DFT results

Q: What does GGA-PBEsol give for Li_{Mg} in monoclinic intermetallic MgAu3Cu [C2/c, No. 15] (1 out of 6)?
A: The substitution energy is 0.2 eV.

Q: What does GGA-PBEsol give for Al_{Ga} (14-fold site) in rhombohedral intermetallic MnCo4Ga3 [R-3m, No. 166] (1 out of 12)?
A: The substitution energy is -0.5 eV.

Q: What does HSE give for Pd_{Sn} in stannite Cu2HgSnSe4 [I-42m, No. 121] (1 out of 5) (remark: doubtful: it includes the strain energy of another functional's geometry)?
A: The substitution energy is 2.0 eV.

Q: What does PET-OMAD-S (machine-learned potential) give for Sn substituting for In in InAl4P3Sb2 [R3m] (1 in 4)?
A: The substitution energy is 0.5 eV.

Q: What does GGA-PBEsol give for Fe_{Ru} in tetragonal intermetallic NbRu2Cu [P4/mmm, No. 123] (1 out of 16)?
A: The substitution energy is 0.1 eV.

Q: What does r²SCAN give for Si_{Al} (site 3 of 4) in monoclinic scandium aluminum nitride (ScAlN2) [Pm, No. 6] (1 out of 8)?
A: The substitution energy is 1.8 eV.

Q: What does vdW-DF2 give for B substituting for Ge (4-fold site) in Ge3N4 [I41/amd] (1 in 12)?
A: The substitution energy is 1.8 eV.

Task: estimate the PET-OMat-S+D3(BJ) (machine-learned potential) result for Na substituting for Li in Cs2LiPO4 [Cmc21] (1 in 4).
Answer: substitution energy 0.9 eV

Task: estimate the HSE result for P substituting for N (site 4 of 4) in YScN2 [Cmmm] (1 in 24) (remark: doubtful: it includes the strain energy of another functional's geometry).
Answer: substitution energy 2.6 eV

Task: estimate the DFT-LDA result for Ge_{Bi} (site 2 of 2) in triclinic bismuth orthotantalate [P-1, No. 2] (1 out of 4) (remark: doubtful: it includes the strain energy of another functional's geometry).
Answer: substitution energy 1.7 eV

Task: estimate the HSE result for Fe substituting for Co in BaCo2P4 [I4/mmm] (1 in 8) (remark: doubtful: it includes the strain energy of another functional's geometry).
Answer: substitution energy 0.7 eV

Task: estimate the HSE06+D3(BJ) result for P_{Se} (site 2 of 6) in monoclinic indium aluminum selenide (In3AlSe6) [Cm, No. 8] (1 out of 18) (remark: doubtful: it includes the strain energy of another functional's geometry).
Answer: substitution energy 2.4 eV

Q: What does GGA-PBEsol give for Cu_{Pd} in orthorhombic intermetallic TaPd2 [Immm, No. 71] (1 out of 18)?
A: The substitution energy is 0.7 eV.

Q: What does PET-OMAD-S (machine-learned potential) give for W_{Nb} (8-fold site) in triclinic intermetallic TaNb6Ru7 [P-1, No. 2] (1 out of 12)?
A: The substitution energy is 0.9 eV.

Task: estimate the DFT-LDA result for Fe substituting for Ni in Y2NiGe3 [P6/mmm] (1 in 4) (remark: doubtful: it includes the strain energy of another functional's geometry).
Answer: substitution energy 1.2 eV

Q: What does r²SCAN give for In substituting for V in Y2V2O7 [Fd-3m] (1 in 8)?
A: The substitution energy is 3.0 eV.

Task: estimate the DFT-LDA result for Pb_{Na} in monoclinic disodium hexatitanate [C2/m, No. 12] (1 out of 4) (remark: doubtful: it includes the strain energy of another functional's geometry).
Answer: substitution energy 2.5 eV

Q: What does PET-OMAD-S (machine-learned potential) give for As_{Sb} (site 3 of 7) in triclinic indium gallium aluminum antimonide (In2Ga2Al3Sb7) [P1, No. 1] (1 out of 14)?
A: The substitution energy is -0.3 eV.

Q: What does r²SCAN give for Sb_{Si} (5-fold site) in tetragonal barium palladium silicide (BaPdSi3) [I4mm, No. 107] (1 out of 15)?
A: The substitution energy is -0.3 eV.

Q: What does PET-OMat-S (machine-learned potential) give for Pb_{Al} in tetragonal intermetallic Au5Ag4Al [P4/mmm, No. 123] (1 out of 4)?
A: The substitution energy is 2.2 eV.

Q: What does PET-OMat-S (machine-learned potential) give for Co_{Sn} in 1T-stannic sulfide (1 out of 9) (remark: doubtful: it includes the strain energy of another functional's geometry)?
A: The substitution energy is 0.8 eV.

Q: What does GGA-PBEsol give for Y_{La} in rhombohedral lanthanum platinum palladium boride (La2Pt6PdB) [R-3m, No. 166] (1 out of 8)?
A: The substitution energy is 0.1 eV.

Q: What does MS-PBEl give for S_{Se} (site 5 of 7) in monoclinic yttrium scandium selenide (Y4ScSe7) [Cm, No. 8] (1 out of 21) (remark: doubtful: it includes the strain energy of another functional's geometry)?
A: The substitution energy is -0.3 eV.

Q: What does MACE-MPA-0 (machine-learned potential) give for Hf_{Ti} (site 2 of 2) in monoclinic Ti3C2N [C2/m, No. 12] (1 out of 15)?
A: The substitution energy is 0.1 eV.